copper(I) sulfide in No. 96, uniaxial [110] strain of -1% | LDA (remark: doubtful) | hole mass (harmonic mean over directions) 1.062 m_e; vs experiment: Cu2S (P21/c): hole mass 1.82 m_e (2.2e+19 carriers per cm³, 300 K, undoped)
InCu₇O₄ in No. 10 | r2SCAN (remark: doubtful) | hole mass (harmonic mean over directions) 0.972 m_e
Zn2InAlO5 in P63/mmc | PBEsol | hole mass (harmonic mean over directions) 1.278 m_e
alpha-magnesium chloride in No. 166 | LDA | hole mass (harmonic mean over directions) 1.196 m_e
Al₂NP in No. 187 | LDA | hole mass (harmonic mean over directions) 1.167 m_e
La₄Hf₃O₁₂ in No. 148, in the unit cell of La₄Ti₃O₁₂ | PBE | hole mass (harmonic mean over directions) 2.271 m_e
Sc₃GaAl₂N₆ in No. 8, strained +3.38% in shear between [100] and [001] | PBE | hole mass (harmonic mean over directions) 1.638 m_e
tantalum pentoxide in No. 12, (100) in-plane biaxial strain of +1% | optB86b-vdW | hole mass (harmonic mean over directions) 1.317 m_e
ordered Si₀.₅Sn₀.₅ in No. 216 | rev-vdW-DF2 | hole mass (harmonic mean over directions) 0.066 m_e
ordered InTe₀.₅Se₀.₂₅S₀.₂₅ in No. 8 | vdW-DF (remark: doubtful: the gap is so narrow that the bands may be inverted) | hole mass (harmonic mean over directions) 0.264 m_e
ordered W₀.₅Mo₀.₅SSe in No. 6 | LDA | hole mass (harmonic mean over directions) 0.756 m_e
ordered CaHf₀.₅Zr₀.₅O₃ in No. 123 | PBE (remark: doubtful) | hole mass (harmonic mean over directions) 1.329 m_e
palladium(II) bromide in No. 15 | GLLB-SC | hole mass (harmonic mean over directions) 1.690 m_e
ordered Ga₀.₄Al₀.₆As in No. 160, (101̄0) in-plane biaxial strain of -4.5% | PBE | hole mass (harmonic mean over directions) 0.159 m_e | energy relative to the unstrained cell 44.04 meV/atom | mean in-plane stress, positive in tension -6.880 GPa
MgCoO2 in Pmn21 | PBE (remark: doubtful: the gap is so narrow that the bands may be inverted) | hole mass (harmonic mean over directions) 2.936 m_e
wurtzite magnesium telluride in No. 186, (0001) in-plane biaxial strain of -0.5% | revPBE | hole mass (harmonic mean over directions) 0.485 m_e | energy relative to the unstrained cell -0.330 meV/atom | mean in-plane stress, positive in tension -0.281 GPa